Q: What does B3LYP-D4/C-PCM give for the 1st intermediate of W-O cleavage by aq. HF2⁻ (WO2(OH)-OWO2OH, cluster model for WO3) (1 further explicit water, etchant at 1 mol/L, a path on which the metal first binds the new group; at this point: with the bond whole and a new group other than water on the metal)?
A: The W-O distance (bond to the leaving group) is 1.938 Å, the W-F distance (new bond) is 1.928 Å and the angle between the new bond and the bond to the leaving group is 154 degrees.

Task: estimate the B3LYP-D4/C-PCM result for the second intermediate along the pathway by which HF breaks the W–O bond of WO2(OH)-OWO2OH (a cluster representing WO3) in water (2 further explicit waters, etchant at 1 mol/L, a path on which the metal first binds the new group; at this point: with the bond whole and a new group other than water on the metal).
Answer: W-O distance (bond to the leaving group) 1.968 Å, W-F distance (new bond) 1.918 Å and angle between the new bond and the bond to the leaving group 153 degrees

Task: estimate the B3LYP-D4/C-PCM result for the first intermediate in the aqueous cleavage of the W-O bond of WO2(OH)-OWO2OH (a cluster model of WO3) by H3PO4 (no further explicit waters, etchant at 1 mol/L, a path on which the metal first binds the new group; at this point: with the bond whole and a new group other than water on the metal).
Answer: W-O distance (bond to the leaving group) 1.934 Å